Relaxed structures from a DFT study of CoCp(CO)2 adsorbed on Si0.5Ge0.5(100), with OH on each dimer's Si and H on its Ge, on alternate sides of the row

They can include metastable forms and reference structures, such as a clean host or a free molecule. Learned potentials proposed many of the starting structures, and made any amorphous part.

A slab (C7CoGe28H29O6Si28), relaxed in r2SCAN+rVV10 with the first 32 atoms held:
99
Lattice="11.0667 0 0 0 11.0667 0 0 0 32" pbc="T T F"
H 3.598 0.842 5.015
H 9.121 0.841 5.006
H 4.704 1.916 5.021
H 10.257 1.954 5.036
H 0.807 3.582 5.037
H 6.372 3.599 5.017
H 1.93 4.685 5.029
H 7.483 4.721 5.046
H 9.133 6.326 5.044
H 3.584 6.371 5
H 4.724 7.489 5.036
H 10.237 7.505 5.044
H 0.831 9.102 5.049
H 6.342 9.119 5.042
H 1.928 10.234 5.017
H 7.467 10.225 5.018
Ge 2.767 0 5.959
Ge 8.3 0 5.959
Si 0 2.767 5.959
Ge 5.533 2.767 5.959
Ge 2.767 5.533 5.959
Si 8.3 5.533 5.959
Si 0 8.3 5.959
Si 5.533 8.3 5.959
Si 1.383 1.383 7.343
Ge 6.917 1.383 7.343
Si 4.15 4.15 7.343
Ge 9.683 4.15 7.343
Si 1.383 6.917 7.343
Si 6.917 6.917 7.343
Ge 4.15 9.683 7.343
Ge 9.683 9.683 7.343
Si 2.723 2.81 8.674
Si 0.049 5.518 8.703
Ge 5.534 5.53 8.719
Ge 2.754 8.276 8.743
Si 8.258 8.306 8.688
Si 5.547 11.052 8.714
Ge 0.003 0.038 8.762
Ge 8.334 2.737 8.786
Ge 4.117 1.392 9.988
Ge 9.667 6.908 9.989
Si 1.369 4.135 10.13
Si 6.933 4.16 10.059
Si 1.398 9.693 10.067
Si 9.719 1.392 10.223
Ge 4.165 6.916 10.219
Ge 6.906 9.672 10.164
Si 8.28 5.543 11.349
Ge 5.534 2.781 11.378
Ge 11.053 8.322 11.389
Si 2.77 11.061 11.358
Si 0.039 2.766 11.562
Ge 2.731 5.496 11.617
Si 5.541 8.307 11.63
Ge 8.342 11.058 11.631
Si 1.456 1.303 12.812
Ge 9.636 4.228 12.828
Si 6.991 6.845 12.831
Si 4.085 9.767 12.829
Ge 6.834 1.429 12.933
Si 9.774 9.621 12.93
Ge 4.218 4.086 12.965
Ge 1.289 6.971 12.954
Si 5.003 0.434 14.114
Ge 3.263 2.169 14.142
Ge 7.784 3.325 14.143
Si 6.067 5.085 14.113
Si 10.518 6.006 14.148
Ge 8.806 7.772 14.116
Ge 2.254 8.896 14.109
Si 0.501 10.633 14.088
O 0.17 0.147 15.599
H 2.839 2.499 15.582
H 8.191 2.991 15.59
O 10.793 5.389 15.65
H 8.37 8.122 15.555
H 2.667 8.578 15.557
O 5.375 10.94 15.634
O 5.622 5.534 15.652
H 2.731 5.854 15.831
H 5.902 0.461 16.183
H 6.293 5.996 16.163
H 0.177 5.928 16.325
H 0.087 10.569 16.31
C 2.785 5.793 16.907
H 1.764 3.88 17.376
H 3.797 7.712 17.447
C 2.295 4.755 17.717
O 0.369 9.154 17.675
C 3.359 6.781 17.773
C 0.797 8.104 17.898
Co 1.378 6.542 18.266
C 10.933 6.049 18.922
C 2.588 5.086 19.09
C 3.275 6.321 19.12
O 9.923 5.724 19.361
H 2.316 4.489 19.947
H 3.627 6.84 19.996

A slab (C7CoGe28H29O6Si28), relaxed in r2SCAN+rVV10 with the first 32 atoms held:
99
Lattice="11.0667 0 0 0 11.0667 0 0 0 32" pbc="T T F"
H 3.598 0.842 5.015
H 9.121 0.841 5.006
H 4.704 1.916 5.021
H 10.257 1.954 5.036
H 0.807 3.582 5.037
H 6.372 3.599 5.017
H 1.93 4.685 5.029
H 7.483 4.721 5.046
H 9.133 6.326 5.044
H 3.584 6.371 5
H 4.724 7.489 5.036
H 10.237 7.505 5.044
H 0.831 9.102 5.049
H 6.342 9.119 5.042
H 1.928 10.234 5.017
H 7.467 10.225 5.018
Ge 2.767 0 5.959
Ge 8.3 0 5.959
Si 0 2.767 5.959
Ge 5.533 2.767 5.959
Ge 2.767 5.533 5.959
Si 8.3 5.533 5.959
Si 0 8.3 5.959
Si 5.533 8.3 5.959
Si 1.383 1.383 7.343
Ge 6.917 1.383 7.343
Si 4.15 4.15 7.343
Ge 9.683 4.15 7.343
Si 1.383 6.917 7.343
Si 6.917 6.917 7.343
Ge 4.15 9.683 7.343
Ge 9.683 9.683 7.343
Si 2.723 2.809 8.672
Si 0.046 5.518 8.703
Ge 5.535 5.532 8.721
Ge 2.756 8.275 8.744
Si 8.256 8.307 8.687
Si 5.547 11.05 8.716
Ge 0.005 0.036 8.761
Ge 8.334 2.737 8.787
Ge 4.113 1.388 9.987
Ge 9.664 6.911 9.989
Si 1.369 4.134 10.127
Si 6.934 4.161 10.061
Si 1.4 9.694 10.067
Si 9.718 1.388 10.221
Ge 4.165 6.916 10.222
Ge 6.903 9.667 10.166
Ge 5.526 2.782 11.371
Si 8.274 5.553 11.354
Ge 11.057 8.32 11.385
Si 2.775 11.053 11.366
Si 0.041 2.76 11.556
Ge 2.727 5.493 11.614
Si 5.537 8.309 11.64
Ge 8.345 11.049 11.629
Si 1.452 1.293 12.814
Ge 9.649 4.237 12.814
Ge 6.83 1.422 12.915
Si 6.986 6.851 12.85
Ge 1.299 6.979 12.948
Si 9.771 9.605 12.93
Si 4.086 9.766 12.851
Ge 4.218 4.092 12.96
Si 5.009 0.448 14.121
Ge 3.261 2.174 14.136
Ge 7.774 3.333 14.089
Si 6.067 5.091 14.125
Si 10.547 6.01 14.145
Ge 8.815 7.756 14.125
Ge 2.261 8.885 14.136
Si 0.496 10.607 14.083
H 8.184 3.02 15.534
H 2.826 2.502 15.58
H 8.403 8.102 15.565
H 2.658 8.55 15.582
O 0.052 11.065 15.623
O 10.975 5.548 15.676
O 5.774 5.596 15.674
O 5.405 11.023 15.655
H 0.462 0.803 15.954
H 10.547 4.766 16.039
H 6.16 0.4 16.067
H 5.616 4.906 16.326
H 7.146 9.581 16.791
O 10.199 2.525 17.223
C 9.28 1.904 17.539
O 6.026 3.019 17.533
H 9.723 9.924 17.484
C 7.513 10.006 17.711
C 6.794 2.184 17.751
Co 7.951 0.961 18.074
C 8.862 10.165 18.09
C 6.712 10.543 18.764
H 5.635 10.603 18.757
C 8.896 10.75 19.41
C 7.571 10.966 19.832
H 9.79 10.999 19.961
H 7.256 0.341 20.764

A slab (C7CoGe28H29O6Si28), relaxed in r2SCAN+rVV10 with the first 32 atoms held:
99
Lattice="11.0667 0 0 0 11.0667 0 0 0 32" pbc="T T F"
H 3.598 0.842 5.015
H 9.121 0.841 5.006
H 4.704 1.916 5.021
H 10.257 1.954 5.036
H 0.807 3.582 5.037
H 6.372 3.599 5.017
H 1.93 4.685 5.029
H 7.483 4.721 5.046
H 9.133 6.326 5.044
H 3.584 6.371 5
H 4.724 7.489 5.036
H 10.237 7.505 5.044
H 0.831 9.102 5.049
H 6.342 9.119 5.042
H 1.928 10.234 5.017
H 7.467 10.225 5.018
Ge 2.767 0 5.959
Ge 8.3 0 5.959
Si 0 2.767 5.959
Ge 5.533 2.767 5.959
Ge 2.767 5.533 5.959
Si 8.3 5.533 5.959
Si 0 8.3 5.959
Si 5.533 8.3 5.959
Si 1.383 1.383 7.343
Ge 6.917 1.383 7.343
Si 4.15 4.15 7.343
Ge 9.683 4.15 7.343
Si 1.383 6.917 7.343
Si 6.917 6.917 7.343
Ge 4.15 9.683 7.343
Ge 9.683 9.683 7.343
Si 2.724 2.809 8.675
Si 0.05 5.517 8.7
Ge 5.538 5.527 8.723
Ge 2.755 8.274 8.741
Si 8.257 8.305 8.688
Si 5.547 11.053 8.715
Ge -0.001 0.042 8.761
Ge 8.331 2.738 8.787
Ge 4.12 1.395 9.992
Ge 9.667 6.904 9.986
Si 1.367 4.133 10.13
Si 6.934 4.155 10.069
Si 1.398 9.695 10.056
Si 9.713 1.395 10.226
Ge 4.165 6.913 10.216
Ge 6.906 9.674 10.164
Ge 5.536 2.776 11.396
Si 8.291 5.538 11.354
Ge 11.051 8.327 11.374
Si 2.774 11.051 11.351
Si 0.034 2.768 11.565
Ge 2.73 5.491 11.614
Si 5.541 8.304 11.624
Ge 8.334 11.065 11.638
Si 1.448 1.289 12.795
Si 6.999 6.848 12.82
Si 4.086 9.759 12.827
Ge 9.635 4.224 12.855
Ge 1.286 6.976 12.933
Si 9.763 9.611 12.918
Ge 6.827 1.423 12.963
Ge 4.225 4.101 12.977
Si 4.986 0.42 14.133
Ge 3.253 2.166 14.12
Si 6.086 5.117 14.128
Si 10.518 6.033 14.139
Ge 8.793 7.781 14.122
Ge 2.254 8.889 14.104
Si 0.488 10.609 14.065
Ge 7.772 3.325 14.166
H 2.785 2.481 15.561
H 8.183 2.996 15.613
O 5.803 5.762 15.619
H 8.361 8.142 15.55
H 2.639 8.566 15.559
O 0.035 11.057 15.601
O 10.864 5.481 15.669
O 5.297 10.915 15.652
H 2.871 5.371 15.782
H 0.636 0.589 16.053
H 5.403 5.211 16.314
H 0.129 6.132 16.294
H 5.405 0.501 16.351
C 2.812 5.501 16.853
H 4.03 7.32 17.226
H 1.593 3.735 17.485
C 3.409 6.526 17.61
O 4.938 1.993 17.678
C 2.135 4.624 17.768
C 4.591 3.073 17.893
Co 4.135 4.68 18.251
C 5.665 5.026 18.958
C 3.087 6.293 18.996
C 2.272 5.139 19.088
O 6.683 5.256 19.436
H 3.421 6.901 19.823
H 1.865 4.708 19.988

A slab (C7CoGe28H29O6Si28), relaxed in r2SCAN+rVV10 with the first 32 atoms held:
99
Lattice="11.0667 0 0 0 11.0667 0 0 0 32" pbc="T T F"
H 3.598 0.842 5.015
H 9.121 0.841 5.006
H 4.704 1.916 5.021
H 10.257 1.954 5.036
H 0.807 3.582 5.037
H 6.372 3.599 5.017
H 1.93 4.685 5.029
H 7.483 4.721 5.046
H 9.133 6.326 5.044
H 3.584 6.371 5
H 4.724 7.489 5.036
H 10.237 7.505 5.044
H 0.831 9.102 5.049
H 6.342 9.119 5.042
H 1.928 10.234 5.017
H 7.467 10.225 5.018
Ge 2.767 0 5.959
Ge 8.3 0 5.959
Si 0 2.767 5.959
Ge 5.533 2.767 5.959
Ge 2.767 5.533 5.959
Si 8.3 5.533 5.959
Si 0 8.3 5.959
Si 5.533 8.3 5.959
Si 1.383 1.383 7.343
Ge 6.917 1.383 7.343
Si 4.15 4.15 7.343
Ge 9.683 4.15 7.343
Si 1.383 6.917 7.343
Si 6.917 6.917 7.343
Ge 4.15 9.683 7.343
Ge 9.683 9.683 7.343
Si 2.724 2.809 8.675
Si 0.05 5.517 8.701
Ge 5.536 5.527 8.722
Ge 2.754 8.274 8.741
Si 8.258 8.306 8.688
Si 5.547 11.054 8.715
Ge -0.001 0.041 8.762
Ge 8.331 2.737 8.787
Ge 4.12 1.395 9.993
Ge 9.669 6.906 9.985
Si 1.365 4.131 10.13
Si 6.933 4.155 10.067
Si 1.397 9.694 10.059
Si 9.714 1.394 10.225
Ge 4.162 6.913 10.216
Ge 6.906 9.675 10.163
Si 8.289 5.54 11.348
Ge 5.537 2.776 11.396
Ge 11.053 8.324 11.38
Si 2.773 11.053 11.353
Si 0.033 2.767 11.565
Ge 2.727 5.489 11.615
Si 5.538 8.307 11.621
Ge 8.336 11.065 11.638
Si 1.447 1.288 12.8
Ge 9.64 4.236 12.848
Si 6.995 6.851 12.811
Si 4.085 9.76 12.827
Ge 1.295 6.978 12.943
Si 9.765 9.613 12.921
Ge 6.828 1.422 12.964
Ge 4.223 4.099 12.977
Si 4.986 0.42 14.134
Ge 3.253 2.166 14.123
Si 6.081 5.123 14.12
Si 10.522 6.053 14.14
Ge 8.783 7.783 14.116
Ge 2.263 8.887 14.116
Si 0.493 10.604 14.073
Ge 7.771 3.334 14.152
H 8.353 8.136 15.547
H 2.791 2.483 15.564
H 8.184 3.018 15.607
O 5.808 5.767 15.614
H 2.659 8.56 15.566
O 0.033 11.054 15.605
O 10.963 5.632 15.688
O 5.297 10.914 15.652
H 2.873 5.553 15.869
H 0.689 0.476 16.11
H 5.371 5.226 16.296
H 10.239 5.462 16.298
H 5.385 0.499 16.356
C 2.848 5.581 16.947
H 4.059 7.373 17.449
H 1.669 3.756 17.452
O 4.936 1.95 17.698
C 2.204 4.628 17.797
C 3.454 6.542 17.778
C 4.621 3.042 17.906
Co 4.209 4.662 18.253
C 5.795 5.019 18.816
C 3.155 6.202 19.148
C 2.36 5.036 19.157
O 6.856 5.252 19.189
H 1.978 4.525 20.026
H 3.498 6.745 20.015

A slab (C7CoGe28H29O6Si28), relaxed in r2SCAN+rVV10 with the first 32 atoms held:
99
Lattice="11.0667 0 0 0 11.0667 0 0 0 32" pbc="T T F"
H 3.598 0.842 5.015
H 9.121 0.841 5.006
H 4.704 1.916 5.021
H 10.257 1.954 5.036
H 0.807 3.582 5.037
H 6.372 3.599 5.017
H 1.93 4.685 5.029
H 7.483 4.721 5.046
H 9.133 6.326 5.044
H 3.584 6.371 5
H 4.724 7.489 5.036
H 10.237 7.505 5.044
H 0.831 9.102 5.049
H 6.342 9.119 5.042
H 1.928 10.234 5.017
H 7.467 10.225 5.018
Ge 2.767 0 5.959
Ge 8.3 0 5.959
Si 0 2.767 5.959
Ge 5.533 2.767 5.959
Ge 2.767 5.533 5.959
Si 8.3 5.533 5.959
Si 0 8.3 5.959
Si 5.533 8.3 5.959
Si 1.383 1.383 7.343
Ge 6.917 1.383 7.343
Si 4.15 4.15 7.343
Ge 9.683 4.15 7.343
Si 1.383 6.917 7.343
Si 6.917 6.917 7.343
Ge 4.15 9.683 7.343
Ge 9.683 9.683 7.343
Si 2.724 2.81 8.674
Si 0.049 5.517 8.703
Ge 5.534 5.531 8.719
Ge 2.754 8.276 8.743
Si 8.258 8.306 8.688
Si 5.547 11.052 8.715
Ge 0.002 0.038 8.762
Ge 8.334 2.737 8.786
Ge 4.116 1.391 9.989
Ge 9.666 6.907 9.989
Si 1.369 4.133 10.131
Si 6.931 4.159 10.058
Si 1.398 9.693 10.066
Si 9.718 1.392 10.223
Ge 4.164 6.916 10.218
Ge 6.906 9.672 10.164
Si 8.278 5.542 11.348
Ge 5.533 2.78 11.378
Ge 11.052 8.322 11.389
Si 2.768 11.06 11.36
Si 0.038 2.763 11.563
Ge 2.729 5.495 11.617
Si 5.539 8.307 11.629
Ge 8.342 11.058 11.632
Si 1.454 1.299 12.816
Ge 9.633 4.227 12.826
Si 6.988 6.844 12.83
Si 4.085 9.765 12.83
Ge 6.832 1.428 12.933
Si 9.775 9.621 12.931
Ge 4.215 4.084 12.965
Ge 1.287 6.97 12.953
Si 5.002 0.433 14.115
Ge 3.261 2.168 14.144
Ge 7.782 3.325 14.142
Si 6.064 5.085 14.112
Si 10.512 6.008 14.143
Ge 8.802 7.773 14.112
Ge 2.258 8.888 14.113
Si 0.504 10.626 14.095
O 0.17 0.133 15.608
H 2.839 2.501 15.585
H 8.188 2.992 15.59
O 10.783 5.396 15.648
H 8.368 8.12 15.553
H 2.677 8.559 15.557
O 5.376 10.938 15.634
O 5.621 5.535 15.652
H 2.667 5.681 15.843
H 5.902 0.459 16.183
H 6.306 5.968 16.171
H 0.168 5.944 16.316
H 0.181 10.568 16.336
C 2.721 5.651 16.921
H 1.567 3.829 17.45
H 3.863 7.507 17.402
C 2.16 4.674 17.764
C 3.363 6.618 17.755
O 0.597 9.242 17.76
C 0.93 8.151 17.945
Co 1.374 6.534 18.262
C 10.873 6.142 18.854
C 2.487 5.018 19.128
C 3.253 6.202 19.118
O 9.825 5.886 19.248
H 2.179 4.465 20.001
H 3.644 6.723 19.977

A slab (C7CoGe28H29O6Si28), relaxed in r2SCAN+rVV10 with the first 32 atoms held:
99
Lattice="11.0667 0 0 0 11.0667 0 0 0 32" pbc="T T F"
H 3.598 0.842 5.015
H 9.121 0.841 5.006
H 4.704 1.916 5.021
H 10.257 1.954 5.036
H 0.807 3.582 5.037
H 6.372 3.599 5.017
H 1.93 4.685 5.029
H 7.483 4.721 5.046
H 9.133 6.326 5.044
H 3.584 6.371 5
H 4.724 7.489 5.036
H 10.237 7.505 5.044
H 0.831 9.102 5.049
H 6.342 9.119 5.042
H 1.928 10.234 5.017
H 7.467 10.225 5.018
Ge 2.767 0 5.959
Ge 8.3 0 5.959
Si 0 2.767 5.959
Ge 5.533 2.767 5.959
Ge 2.767 5.533 5.959
Si 8.3 5.533 5.959
Si 0 8.3 5.959
Si 5.533 8.3 5.959
Si 1.383 1.383 7.343
Ge 6.917 1.383 7.343
Si 4.15 4.15 7.343
Ge 9.683 4.15 7.343
Si 1.383 6.917 7.343
Si 6.917 6.917 7.343
Ge 4.15 9.683 7.343
Ge 9.683 9.683 7.343
Si 2.724 2.809 8.674
Si 0.049 5.517 8.703
Ge 5.533 5.531 8.719
Ge 2.754 8.276 8.743
Si 8.258 8.306 8.688
Si 5.547 11.052 8.715
Ge 0.003 0.037 8.762
Ge 8.334 2.737 8.786
Ge 4.115 1.39 9.989
Ge 9.666 6.907 9.99
Si 1.368 4.133 10.131
Si 6.931 4.158 10.057
Si 1.397 9.692 10.067
Si 9.718 1.391 10.223
Ge 4.163 6.915 10.218
Ge 6.906 9.671 10.164
Si 8.277 5.542 11.347
Ge 5.533 2.779 11.377
Ge 11.052 8.321 11.39
Si 2.768 11.059 11.36
Si 0.038 2.762 11.563
Ge 2.729 5.494 11.617
Si 5.539 8.306 11.628
Ge 8.343 11.057 11.632
Si 1.454 1.298 12.818
Ge 9.631 4.225 12.823
Si 6.987 6.843 12.829
Si 4.084 9.764 12.831
Ge 6.832 1.428 12.933
Si 9.775 9.62 12.932
Ge 4.215 4.083 12.964
Ge 1.287 6.967 12.955
Si 5.003 0.431 14.114
Ge 3.262 2.166 14.143
Ge 7.781 3.325 14.142
Si 6.063 5.084 14.112
Si 10.509 6.005 14.141
Ge 8.802 7.772 14.112
Ge 2.259 8.885 14.115
Si 0.505 10.623 14.097
O 0.172 0.129 15.611
H 2.842 2.497 15.584
H 8.189 2.991 15.59
O 10.77 5.385 15.645
H 8.367 8.118 15.552
H 2.68 8.554 15.559
O 5.377 10.938 15.634
O 5.617 5.535 15.651
H 2.665 5.699 15.846
H 5.9 0.46 16.183
H 6.298 5.976 16.169
H 0.147 5.928 16.322
H 0.166 10.557 16.333
C 2.704 5.636 16.922
H 1.537 3.804 17.382
H 3.846 7.476 17.47
C 2.129 4.638 17.729
O 0.561 9.191 17.735
C 3.339 6.579 17.793
C 0.896 8.103 17.934
Co 1.341 6.489 18.268
C 10.845 6.105 18.875
C 2.434 4.946 19.105
C 3.207 6.127 19.14
O 9.799 5.855 19.278
H 2.112 4.37 19.959
H 3.588 6.62 20.02
